With HSE06+D3, we obtain for As2SO2 (P1) a unit-cell parameter a of 9.997 Å, a lattice parameter b of 4.466 Å, a length of lattice vector c of 5.056 Å, a mass density of 3.492 g/cm^3 and an average nearest-neighbor distance ⟨dNN⟩ of 1.887 Å. With GAM, we obtain for Li₂CdGeTe₄ (No. 121) an average volume per atom of 33.9 A^3/atom. With AM05, we obtain for Al₄NP₂Sb (No. 156) a density of states within about 0.2 eV of the Fermi energy of 0.110 states/eV per atom. With GGA-PBEsol, we obtain for Sc4Se (Cmce) an enthalpy of formation of -0.52 eV per atom.